Br atom loss from gaseous FeOBr to form FeO / B2GP-PLYP-D3(BJ)//ωB97X-D3(BJ) (remark: not checked against measurements; the double hybrid and the other functionals disagree) / 0 K bond dissociation energy 4.11 eV
SrPdSi [P2_13], structure optimized with r2SCAN / LAK / average Fermi velocity 5.51 ×10⁵ m/s
neutral K atom interacting with a neutral Sn atom in vacuum, collision: head-on, energy: CM frame, electronic state: lowest found / scalar-relativistic ωB97M-V (remark: not checked against measurements) / r_min(E = 1000 eV) 0.599 Å / r_min(E = 3000 eV) 0.4051 Å
gas-phase ion-pair formation e⁻ + BF3(NHMe2) → BF3⁻ + HNMe2⁺ + e⁻ / B2GP-PLYP-D3(BJ)//ωB97X-D3(BJ) (remark: not checked against measurements) / reaction threshold energy from thermochemistry at 0 K 9.94 eV
Si3Ge:Ga (P-4m2, [Ga] = 7.5×10²⁰ cm⁻³, 6.25% of Ge sites), neutral dopants periodically arranged in the ordered alloy, cell fixed to the undoped r2SCAN one, site point group -42m / DFT (r2SCAN) (remark: not checked against measurements) / interatomic distance from Ga averaged over its first nearest neighbors (1NN) 2.383 Å / shift of Ga away from its nominal lattice site 0.00 Å / average first-nearest-neighbor (1NN) distance at the host site prior to substitution 2.396 Å
gallium zinc oxide (amorphous, 1 Ga per 5 Zn), O atom (neighbours Ga at 1.90 Å (which has 4 O), Zn at 1.96 Å (4 O), Zn at 2.04 Å (4 O), Zn at 2.05 Å (4 O); 2.46 Å from the defect) at interstitial H (charge -1; as H on metal; nearest metals Ga at 1.6 Å, Zn at 2.0 Å, Zn at 2.8 Å, Zn at 2.9 Å and Zn at 3.1 Å) / HSE06 ΔSCF on r2SCAN geometries (remark: not checked against measurements; a learned potential made the glass; usually not the lowest form at this charge; includes a lasting rearrangement of the glass; without the cell's charged background, about 0.2 eV higher per unit of positive charge) / O 1s BE shift vs. mean O BE of the defect-free film 0.14 eV
electron-impact cracking of TiF3 gas to TiF2⁺ + F + 2e⁻ / ωB97M-V//ωB97X-D3(BJ) (remark: not checked against measurements) / reaction threshold energy from thermochemistry at 0 K 14.13 eV
surface reaction SiH2Cl* → SiHCl* + H* on the Si-terminated MnP-type RhSi(011) surface (axes b < a < c) / harmonic transition-state theory on r2SCAN+rVV10//rev-vdW-DF2 (remark: the same calculation in rev-vdW-DF2 missed its lab check on barriers) / 200 °C forward rate constant, log10(k/s⁻¹) 9.3 / 300 °C forward rate constant, log10(k/s⁻¹) 10.0 / 400 °C forward rate constant, log10(k/s⁻¹) 10.6 / log10 of the backward rate constant in site⁻¹ s⁻¹ at 300 °C and unit coverages 8.8
zinc oxide (ZnO), Be substituting for Zn (Be_{Zn}), uncharged / DFT (r2SCAN) / Be off-site displacement Δr 0.02 Å
polar orthorhombic (Pca21) ZrO2 with Ca on 3.12% of the cation sites and compensating vacancies on 1.56% of the O sites, epitaxial constraint: polar phase (111), biaxial strain +1%, orientation of lowest energy for this phase, 1 SQS, Zr31CaO63 / DFT (PBEsol) (remark: not checked against measurements) / energy difference from the polar Pca2_1 film, E − E_film(Pca2_1) 0.0 meV per formula unit
dimer-reconstructed (100) face of Si0.5Ge0.5 with OH bound to each dimer's silicon atom and H to its germanium partner, alternating sides along the row, etch step (*Ge)(*GeH)(*Si)Si(OH) + H2O(g) → (*Ge)(*GeH)Si(OH)2 + *SiH (H2O breaking the Si-Si back bond), reacting Si initially bonded to O (1.66 Å), Si (2.36 Å), Ge (2.40 Å) and Ge (2.47 Å), breaking the 2.36 Å bond, cell area 1.22 nm² / r2SCAN+rVV10 (remark: one random arrangement of the alloy) / dipole change Δμ per cell along the outward surface normal (TS minus starting surface) 0.20 e Å / transition-state Hirshfeld charge of the reacting oxygen atom -0.13 e / transition-state Hirshfeld charge of the reacting hydrogen atom 0.10 e / shift in the cell's outward dipole moment in the adsorbed-product state, referenced to the surface before the step 0.00 e Å
wurtzite Ga0.75Sc0.25N with Al on 25% of the cation sites, stress-free, one quasi-random Ga24Sc12Al12N48 cell, single domain / DFT (PBEsol) (remark: the same calculation in r2SCAN+rVV10 missed its lab check) / piezoelectric charge constant d33 11.4 pm/V / piezoelectric charge constant d31 -4.4 pm/V / piezoelectric charge constant d15 -3.4 pm/V / thin-film piezoelectric coefficient d33,f along c, substrate-clamped 7.11 pm/V